Calculated properties

Calculations on the Ga–O complex (Ga_{As}–O_{As}) in zinc-blende gallium(III) arsenide (F4̄3m) (charge 0, spin 1/2, about C1 symmetry, nucleus: Ga with 1 Ga at 2.37 Å and 3 As at 2.46 to 2.48 Å, 2.37 Å from the atom with the most spin) with r2SCAN on HSE06 geometries yield a net unpaired spin inside the atomic Voronoi polyhedron of 0.002 electrons.
With RPBE//rev-vdW-DF2, we obtain for the reaction AlH3(N(CH3)3)* → AlH2(N(CH3)3)* + H* on Al-terminated γ-TiAl(110) precovered with 7.3 Br per nm² (supercell area of 1.37 nm²) (remark: the layer has a lower arrangement that the search missed; the surface itself rearranges; counts from the reactant's rearranged layer; the top may be too high, as its layer is in a higher form than the reactant's; may include a further rebuilding of the surface; any barrier to entering the layer is left out) an ETS − E(gas-phase reactant) of -0.48 eV.
Calculations on an O atom (bonded to 1 In and 2 Zn; to 2 In and 2 Zn without the defect; 2.34 Å from the defect) at interstitial H (charge -1; as a hydroxyl; nearest metals Ga at 2.4 Å, Zn at 2.5 Å, In at 2.6 Å, Zn at 2.8 Å and Zn at 2.8 Å) in In-Ga-Zn oxide (amorphous, 1:3:2 metal atomic ratio) with LAK on r2SCAN geometries (remark: such values missed their lab check; a learned potential made the glass; metals trap two of the electrons, and in HSE06 such forms are almost never as stable as charge +1) yield a ¹⁷O quadrupole coupling C_Q (eQV_zz/h) of 4.96 MHz.
Calculations on the reaction Si-N + H2S → Si-SH + H-N of one molecule with one Si-N bond in amorphous SiOCN with 11 at.% H (Si₄₀O₄₀N₁₈C₁₀H₁₄ model) (average of 3 typical bonds) with r2SCAN+rVV10 (remark: barely checked against measurements; the glass is a bond-switching model; probably about 0.2 eV too low, to judge by coupled cluster on molecules; at some sites the attacked bond doesn't fully break) yield a transition-state energy relative to the gas-phase molecule and pristine glass of 2.13 eV and a barrier height from the molecule's lowest-energy configuration adjacent to the bond of 2.61 eV.
With rev-vdW-DF2, we obtain for the band of the antisymmetric Ga-N stretch of N bonded to three Ga and Hf (mixed with the motion of the slab's own bonds; Ga-N stretch of N bonded to three Ga and Hf; the 2nd highest in wavenumber of 3 such; 2 modes per cell) at the reacting site after the step HfCl4 → HfCl3* + Cl* on bare GaN(10-10) (1.0 nm² cell) (remark: the product may have lower forms) a ⟨d⟩ of the stretching bonds of 1.979 Å.
With r2SCAN, we obtain for an In atom (bonded to 6 O; 3.78 Å from the defect) at two interstitial H from a split H2 (charge 0; as one H on metal and a hydroxyl; the metals nearest to either H are Zn at 1.6 Å, Zn at 1.9 Å, Ga at 2.3 Å, Zn at 2.5 Å and In at 2.7 Å) in In-Ga-Zn oxide (amorphous, 3:1:2 metal atomic ratio) (remark: such values missed their lab check, which had only other elements; a learned potential made the glass; includes a lasting rearrangement of the glass) an indium-115 quadrupolar coupling C_Q of -125 MHz and an electric-field-gradient (EFG) asymmetry η of 0.74.
With BEEF-vdW on rescaled rev-vdW-DF2 geometries, we obtain for the TiN(100) surface with one Ti atom 4.2 Å below it replaced by In (remark: the same calculation in rev-vdW-DF2 missed its lab check on pure metals) an In-on-Ti defect formation energy E_f (chemical potentials: gas-phase InH₃ − 3/2 H₂ for In, elemental solid for Ti) of 4.01 eV.
Calculations on Ni(iPr-dad)2 adsorbed on Ni(111) (iPr-dad: 1,4-diisopropyl-1,4-diazabutadiene) with detailed balance with unit sticking on rev-vdW-DF2 (remark: this method missed its lab check on binding energies) yield a log10(kd/s⁻¹) for desorption at 200 °C of -9.9, a log10(kd/s⁻¹) for desorption at 300 °C of -4.3 and a log10(kd/s⁻¹) for desorption at 400 °C of -0.5.